Simulation summary

[PBEsol] Nb4TcSb (P3m1): magnetic moment = 0.00 μB per atom
[HSE06] Zn4TeO7 (F-43m): magnetic moment = 0.00 μB per atom
[r²SCAN] orthorhombic Al3Ga2Pt3Si (Imm2): magnetic moment = 0.00 μB per atom
[r²SCAN] orthorhombic Ba2Cu3P4 (Ibam): magnetic moment = 0.00 μB per atom